DFT results

[vdW-DF] Li₂TaAsO₆ (R3) (remark: doubtful): hole effective mass (harmonic mean over directions) = 2.190 m₀
[DFT (PBEsol)] Na₃LiS₄ (P3̄m1), +2.4% biaxial strain parallel to (0001), zero out-of-plane strain (remark: doubtful): hole effective mass (harmonic mean over directions) = 1.252 m₀